Computed values

r2SCAN meta-GGA gives a (11-23)-oriented NaAgIn2Se4 surface [No. 166] a γ_surf of 0.38 J m-2.
r2SCAN meta-GGA predicts that a (11-20)-oriented Ir3B2 surface [No. 167] has a γ_surf of 1.46 J m-2.
r2SCAN meta-GGA gives the (10-11) surface of HfTa3O6 [R-3] a γ_surf of 1.09 J m-2.
r2SCAN+rVV10 predicts that the (10-17) surface of Rb2Na2Sn2Sb2BrCl [R3m] (remark: may be polar) has a γ_surf of 0.43 J m-2.
r2SCAN meta-GGA gives a (111)-oriented cubic Laves phase LuCo2 surface a γ_surf of 1.75 J m-2.
r2SCAN+rVV10 gives a (110)-oriented defect chalcopyrite zinc indium telluride surface (remark: may be polar) a γ_surf of 0.54 J m-2.
r2SCAN meta-GGA predicts that a (110)-oriented Cu2B2Se3S surface [No. 31] has a γ_surf of 0.26 J m-2.
r2SCAN meta-GGA gives a (113)-oriented Y2Sc2Zr2BeB11 surface [No. 6] a γ_surf of 2.23 J m-2.